First-principles data

| Crystal | Case | Method | Remark | Result |
|---|---|---|---|---|
| amorphous gallium-zinc oxide (2:1 Ga:Zn) | Ga atom (bonded to 5 O; 3.29 Å from the defect) at an O vacancy holding one H (charge -1; as H on metal; the missing O was bonded to 2 Ga and 1 Zn; nearest metals Ga at 1.7 Å, Zn at 2.0 Å, Ga at 2.5 Å, Zn at 3.0 Å and Ga at 3.1 Å) | r²SCAN | such values missed their lab check; a learned potential made the glass; metals trap two of the electrons | ⁷¹Ga QCC (C_Q) 10.7 MHz; η_Q 0.80 |
| amorphous In-Zn oxide (In:Zn = 2:1) | O atom (of a hydroxyl; neighbours Zn at 1.96 Å (which has 4 O), In at 2.12 Å (6 O); H at 0.990 Å; 0.99 Å from the defect) at interstitial H (charge -1; as a hydroxyl; nearest metals In at 2.5 Å, Zn at 2.5 Å, In at 2.6 Å, In at 2.7 Å and In at 3.0 Å) | HSE06 ΔSCF on r2SCAN geometries | a learned potential made the glass; it may ionize in a larger cell; metals trap two of the electrons, and in HSE06 such forms are almost never as stable as charge +1; without the cell's charged background, about 0.2 eV higher per unit of positive charge | O 1s core-level shift (CLS) from the mean O binding energy in the pristine film 0.42 eV |
| (2×1) dimer reconstruction of silicon (100) bearing one chemisorbed hydrogen atom on each dimer atom | reaction Si-H* + SiH2Me2 → Si-SiHMe2* + H2 (ligand exchange on a hydrogen-ended surface), 1.18 nm² surface cell | HSE06-D3(BJ)//r2SCAN+rVV10 | its k-points omit Γ, so the gap may be too wide | position of the reacted slab's lowest empty electronic state relative to E_vac after release of any product gas -3.09 eV |
| (OH + H)/Ge(100)-(2×1) with one pair on every dimer and all pairs oriented alike along the row | band of the antisymmetric C-H stretch of CH3 bonded to Si (6 modes per cell) at the reacting site after the step O-H* + SiMe3(NMe2) → O-SiMe3* + HNMe2, 1.3 nm² supercell | rev-vdW-DF2 | not checked against measurements; the product may have lower forms | IR intensity per cell with the field normal to the surface 18 km/mol |
| amorphous InGaZnO4 with 6.9 OH per nm² | band of the O-H stretch of hydrogen-bonded OH bonded to Ga and In (one mode per cell) at the reacting site before the step O-SiH3* + H2O → O-SiH2(OH)* + H2 (earlier: SiH3(NiPr2) binds at O-H and loses NiPr2 as HNiPr2), 1.2 nm² cell | rev-vdW-DF2 | such values missed their lab check in r2SCAN+rVV10; one small patch, and a learned potential made the glass | harmonic vibrational frequency 3215 1/cm |
| GaN(0001) carrying 3 Cl per 4 outermost Ga | one impact of a neutral 25 eV Ar atom, along the surface normal, aimed 0.1 Å off the outermost atom (Cl), line of flight 0.13 Å from Cl located 2.1 Å above the top and 0.40 Å from Ga at the top, substrate at 0 K, at maximum projectile force | r2SCAN molecular dynamics | one trajectory, not a mean | force acting on the projectile 35.1 eV/Å; distance from the impinging particle to its closest chlorine neighbor 1.60 angstrom; depth z of the projectile (z = 0 at the topmost host atom, z > 0 below) -3.47 angstrom |
| As2Se3 (amorphous) | one N2 molecule, lowest-energy interstitial site of one cell, centre 2.8 Å from the nearest pristine host atom, shortest contact with the host N···As 3.12 Å | r2SCAN on r2SCAN+rVV10 geometries | not checked against measurements; a learned potential made the glass | E_sol (vs. free gas, < 0 if bound) 0.16 eV |
| oxidative attack of ClO⁻ on the Si–Si bond of the SiH2F–SiH3 cluster model of Si in water | 3 additional explicit water molecules, 1 M etchant, stepwise oxidation | PBE0-D3(BJ)/SMD//B3LYP-D4 | this method missed its lab check; the change with temperature is unreliable; rough, as its top isn't a saddle; only the oxidant's O transfer was searched, and its Cl transfer may be much faster | log₁₀(k_TST/s⁻¹) per bond (80 °C, [etchant] = 1 M) 5.2 |
| Al vacancy near the interface of SiO2 on polar Al0.25Ga0.75N surfaces | 0.6 Å into the Al0.25Ga0.75N from interface 1, the metal face, (0001), of Al0.25Ga0.75N against SiO2, at a site bonded to 3 N + 1 O | TASK | one site in one model; a metastable level in HSE06; includes a wider rearrangement of the stack; the same calculation in HSE06 missed its lab check | defect transition level (+2/+1) above E_V of Al0.25Ga0.75N 1.30 eV |
| OH-terminated monoclinic HfO2(001) (7.6 bridging OH nm⁻²) | band of the antisymmetric Si-C stretch of CH3 bonded to Si (mixed with the rock of CH3 bonded to Si; 2 modes per cell) at the reacting site after the step O-H* + SiMe3(NMe2) → O-SiMe3* + HNMe2, 1.1 nm² supercell | r2SCAN+rVV10 | not checked against measurements; the product may have lower forms | IR intensity per cell with the field normal to the surface 0.4 km/mol |
| F_O defect in a-In-Ga-Zn-O with a cation ratio of In:Ga:Zn = 2:3:1 | 3-fold O site, pre-defect distances 1.84/1.85 Å to Ga and 2.16 Å to In | r²SCAN | a learned potential made the glass; not checked against measurements; one site in one model | Fermi level, counted upwards from the conduction band minimum, at which the ion takes two electrons and parts into a neutral O vacancy and a distant ion (charge +1) 0.55 eV |
| amorphous In-Ga oxide (In:Ga = 2:1) | O atom (bonded to 1 In and 2 Ga; 3.69 Å from the defect) at interstitial H (charge -1; as a hydroxyl; nearest metals In at 2.6 Å, In at 2.8 Å, In at 2.8 Å, In at 2.8 Å and Ga at 2.8 Å) | r²SCAN | not checked against measurements; a learned potential made the glass; metals trap two of the electrons, and in HSE06 such forms are almost never as stable as charge +1; includes a lasting rearrangement of the glass; without the cell's charged background, about 0.2 eV higher per unit of positive charge; with the core hole its sign may differ | O 1s binding energy shift without final-state effects, relative to the O average in the defect-free film 0.30 eV; change in the atom's initial-state O 1s binding energy on introducing the defect 0.10 eV |